Simulation summary

formula	case	method	result
B2 ScPd	(100) slab, outermost layer Pd, subsurface Sc	DFT-r2SCAN	work function φ 4.51 eV
Heusler Ni$_2$ZrGa	(100) slab, outermost layer ZrGa, subsurface 2 Ni and, on the other side, outermost layer 2 Ni, subsurface ZrGa	DFT-r2SCAN	average surface energy of the two slab faces 2.12 J/m2; average isotropic surface stress (positive = tensile) 3.0 N/m